rVV10 predicts that Mg1 S2 Sn1 (space group P4/nmm) (at 4 GPa) has an atomic volume of 22.6 Å3/atom.

PET-OMat-S (machine-learned potential) predicts that CuPt-ordered In0.5Ga0.5Sb (space group R3m) has an atomic volume of 33.3 Å3/atom.